Calculated properties

According to a collision-limit estimate on ωB97M(2)//PBE0-D3(BJ), the gas-phase reaction GaCl2(NEtMe) → GaCl(NEtMe) + Cl (remark: not checked against measurements) has a log10 of an upper bound on the high-pressure rate constant in s⁻¹ (200 °C) of -30.0, a log10 of an upper bound on the high-pressure rate constant in s⁻¹ (300 °C) of -21.8 and a log10 of an upper bound on the high-pressure rate constant in s⁻¹ (400 °C) of -16.1.
According to rev-vdW-DF2, RuO adsorbed on Ru(10-11) (remark: this method missed its lab check) has a formation energy (against Ru(s), H2O(g) and H2(g)) of 0.38 eV.
At the r²SCAN + a Boltzmann size-effect model level, alpha-tungsten disilicide ((100) surface orientation, [010] transport direction, no grain boundaries, purely diffuse surface scattering) (remark: not checked against measurements; its bulk resistivity comes from a calculation that missed its lab check) shows a thin-film resistivity at 295 K (5 nm thick) of 53.9 μΩ cm, a thin-film resistivity at 295 K (10 nm thick) of 36.1 μΩ cm and a thin-film resistivity at 295 K (20 nm thick) of 25.8 μΩ cm.
At the r²SCAN+rVV10 on rescaled rev-vdW-DF2 geometries level, one Co dopant at a first-layer Al lattice site of the Al(111) slab (remark: the same calculation in rev-vdW-DF2 missed its lab check on pure metals; a lower magnetic state may have been missed) shows a substitution energy (Co taken from ferromagnetic solid Co, Al returned to solid Al) of -0.07 eV.
According to RPBE//rev-vdW-DF2, an adsorption layer of CO on the (210) facet of TiSi (silicon termination, cell edges b < c < a) (simulation cell of 0.97 nm² in the surface plane) (remark: not checked against measurements) has a mean adsorption energy per adsorbate (negative if bound) (1.0 per nm²) of -0.77 eV, a mean adsorption energy per adsorbate (negative if bound) (2.1 per nm²) of -0.78 eV, a mean adsorption energy per adsorbate (negative if bound) (4.1 per nm²) of -0.87 eV, a mean adsorption energy per adsorbate (negative if bound) (6.2 per nm²) of -0.88 eV, a mean adsorption energy per adsorbate (negative if bound) (8.2 per nm²) of -0.81 eV and a mean adsorption energy per adsorbate (negative if bound) (9.2 per nm²) of -0.72 eV.
According to rev-vdW-DF2//r²SCAN+rVV10, benzaldehyde adsorbed on non-crystalline HfO$_2$ with 6.7 surface OH groups per square nanometer (lateral cell area: 1.19 nm²) (remark: not checked against measurements; one patch of a glass that a learned potential made) has a molecular adsorption energy (negative if bound) of -1.15 eV.
According to RPBE on r²SCAN+rVV10 geometries, a shorted capacitor of polar (Pca21) Hf0.5Zr0.5O2 (111) between Pt(111) electrodes (6 cation planes thick, ordered alloy, fcc Pt strained to fit the film, abrupt single-domain model, polarization counted from cubic fluorite, polarized from bottom to top, with one O vacancy in the outermost layer at the top interface, one per 45 Å², neutral cell) (remark: not checked against measurements; an electrode reconstructed) has a vacancy formation energy (relative to O2 at 0 K, uncorrected) of 2.10 eV.
At the r²SCAN+rVV10//rev-vdW-DF2 level, WOBr(a) → WO(a) + Br(a) on the W(110) facet (remark: the same calculation in rev-vdW-DF2 missed its lab check) shows an activation barrier from the adsorbed reactant of 0.58 eV.